Calculated properties

At the DFT-r2SCAN level, Nb₃Al₃N in Fd-3m shows a CIELAB lightness L* of 78, a CIELAB a* (+ red, − green) of 2, a CIELAB b* of 2 and a CIELAB chroma of 3.
At the DFT-r2SCAN level, Ag4Al7 in Cm shows a CIELAB lightness L* of 90, a CIELAB a* (+ red, − green) of 1, a CIELAB b* of 0.00 and a CIELAB chroma of 1.
According to DFT-r2SCAN, Th₃AlC₃ in P4/mmm has a CIELAB lightness L* of 72, a CIELAB a* (+ red, − green) of 0.00, a CIELAB b* of 2 and a CIELAB chroma of 2.
At the DFT-r2SCAN level, MgPd₉Te₂ in P4/mmm shows a CIELAB lightness L* of 84, a CIELAB a* (+ red, − green) of 0.00, a CIELAB b* of 3 and a CIELAB chroma of 3.
According to DFT-r2SCAN, LaYMg6 in P-6m2 has a CIELAB lightness L* of 85, a CIELAB a* (+ red, − green) of -4, a CIELAB b* of 6 and a CIELAB chroma of 7.
At the DFT-r2SCAN level, MgZr₈ in I4/mmm shows a CIELAB lightness L* of 80, a CIELAB a* (+ red, − green) of 1, a CIELAB b* of 1 and a CIELAB chroma of 1.
At the DFT-r2SCAN level, Pd₁₂Cu₃In in P4/mmm shows a CIELAB lightness L* of 85, a CIELAB a* (+ red, − green) of 1, a CIELAB b* of 3 and a CIELAB chroma of 3.
According to DFT-r2SCAN, BaMgSn₂ in Pnma has a CIELAB lightness L* of 78, a CIELAB a* (+ red, − green) of -2, a CIELAB b* of -2 and a CIELAB chroma of 3.
At the DFT-r2SCAN level, AuAs₃ in Pmm2 shows a CIELAB lightness L* of 85, a CIELAB a* (+ red, − green) of -2, a CIELAB b* of -3 and a CIELAB chroma of 4.
At the DFT-r2SCAN level, ScZn₂ in P-62m shows a CIELAB lightness L* of 82, a CIELAB a* (+ red, − green) of -3, a CIELAB b* of 8 and a CIELAB chroma of 9.
At the DFT-r2SCAN level, Ta₁₀Ge₇ in P-31m shows a CIELAB lightness L* of 78, a CIELAB a* (+ red, − green) of 2, a CIELAB b* of 5 and a CIELAB chroma of 6.
According to r2SCAN+rVV10, RhGeTe₄ in C2/m has a CIELAB lightness L* of 83, a CIELAB a* (+ red, − green) of 0.00, a CIELAB b* of 1 and a CIELAB chroma of 1.
At the DFT-r2SCAN level, Ca₃IrGa₃Ge₂ in P-62m shows a CIELAB lightness L* of 78, a CIELAB a* (+ red, − green) of -6, a CIELAB b* of 2 and a CIELAB chroma of 6.
According to DFT-r2SCAN, WNi₂RhPt in P2₁/m has a CIELAB lightness L* of 83, a CIELAB a* (+ red, − green) of 0.00, a CIELAB b* of -1 and a CIELAB chroma of 1.
According to DFT-r2SCAN, Y3GeN2 in P63/mmc has a CIELAB lightness L* of 76, a CIELAB a* (+ red, − green) of -2, a CIELAB b* of 17 and a CIELAB chroma of 17.
At the DFT-r2SCAN level, Mo₃Se₄ in R-3 shows a CIELAB lightness L* of 69, a CIELAB a* (+ red, − green) of 3, a CIELAB b* of 2 and a CIELAB chroma of 4.
According to DFT-r2SCAN, Zr2PdN in Cmcm has a CIELAB lightness L* of 78, a CIELAB a* (+ red, − green) of 0.00, a CIELAB b* of 7 and a CIELAB chroma of 7.
At the DFT-r2SCAN level, Mn2FeB2 in Cmmm shows a CIELAB lightness L* of 79, a CIELAB a* (+ red, − green) of 1, a CIELAB b* of 6 and a CIELAB chroma of 6.
According to DFT-r2SCAN, Zr₃Rh₂Ag in P4/mmm has a CIELAB lightness L* of 76, a CIELAB a* (+ red, − green) of 9, a CIELAB b* of 22 and a CIELAB chroma of 23.
According to DFT-r2SCAN, Mg₆In₂N in Fm-3m has a CIELAB lightness L* of 81, a CIELAB a* (+ red, − green) of 2, a CIELAB b* of -6 and a CIELAB chroma of 6.
According to DFT-r2SCAN, ZrSi₂ in P6₂22 has a CIELAB lightness L* of 78, a CIELAB a* (+ red, − green) of -1, a CIELAB b* of 1 and a CIELAB chroma of 2.
According to DFT-r2SCAN, Mg₃HfPd₄ in I4/mmm has a CIELAB lightness L* of 77, a CIELAB a* (+ red, − green) of 3, a CIELAB b* of 10 and a CIELAB chroma of 10.
At the DFT-r2SCAN level, Zr₂RuAg in P4/mmm shows a CIELAB lightness L* of 76, a CIELAB a* (+ red, − green) of 2, a CIELAB b* of 6 and a CIELAB chroma of 6.
According to DFT-r2SCAN, ZrCuZn in P6₃/mmc has a CIELAB lightness L* of 85, a CIELAB a* (+ red, − green) of -1, a CIELAB b* of 9 and a CIELAB chroma of 9.
At the DFT-r2SCAN level, Mo₂CuGa₅ in Cmmm shows a CIELAB lightness L* of 76, a CIELAB a* (+ red, − green) of -1, a CIELAB b* of 0.00 and a CIELAB chroma of 1.
According to DFT-r2SCAN, Mn₅Al in Cmmm has a CIELAB lightness L* of 77, a CIELAB a* (+ red, − green) of 1, a CIELAB b* of 3 and a CIELAB chroma of 3.
According to DFT-r2SCAN, MgAg₄Zn₈ in Pmm2 has a CIELAB lightness L* of 84, a CIELAB a* (+ red, − green) of 6, a CIELAB b* of -3 and a CIELAB chroma of 6.
According to DFT-r2SCAN, Y2Zn5Al3 in P-4m2 has a CIELAB lightness L* of 80, a CIELAB a* (+ red, − green) of -1, a CIELAB b* of 1 and a CIELAB chroma of 1.
At the DFT-r2SCAN level, BaIrCu₂ in R-3m shows a CIELAB lightness L* of 76, a CIELAB a* (+ red, − green) of 1, a CIELAB b* of -2 and a CIELAB chroma of 2.
According to DFT-r2SCAN, Hf₄ZnC₂ in Cmcm has a CIELAB lightness L* of 69, a CIELAB a* (+ red, − green) of 4, a CIELAB b* of 0.00 and a CIELAB chroma of 4.
According to DFT-r2SCAN, Hf₈Pd₃Ag in P4/mmm has a CIELAB lightness L* of 79, a CIELAB a* (+ red, − green) of 1, a CIELAB b* of 1 and a CIELAB chroma of 2.
According to r2SCAN+rVV10, SnTe in Cmcm has a CIELAB lightness L* of 84, a CIELAB a* (+ red, − green) of 0.00, a CIELAB b* of -2 and a CIELAB chroma of 2.